Calculated properties

triclinic GdTa3O9 [P-1, #2] was studied in HSE06, where its calculated electronic band gap equals 4.34 eV. monoclinic KC4O2F2 [P2/c, #13] was studied in HSE06, where its calculated electronic band gap equals 5.28 eV. cubic Fr2KGdAt6 [Fm-3m, #225] was studied in HSE06, where its calculated electronic band gap equals 3.54 eV. orthorhombic GaVO4 [Pnc2, #30] was studied in HSE06, where its calculated electronic band gap equals 3.42 eV. Within HSE06, triclinic C16H22La2O14P4 [P-1, #2] is found to have a calculated electronic band gap of 4.92 eV. γ-Sb2O3 was studied in r2SCAN, where its calculated electronic band gap equals 2.95 eV. In the lab, Sb2O3 (phase not stated) shows a band gap of 4.2 eV. orthorhombic ordered Ba0.5Sr0.5Y2CuO5 [Pmc21, #26] was studied in HSE06, where its calculated electronic band gap equals 3.82 eV. Within HSE06, monoclinic Li4MgCo3O8 [C2/m, #12] is found to have a calculated electronic band gap of 2.27 eV.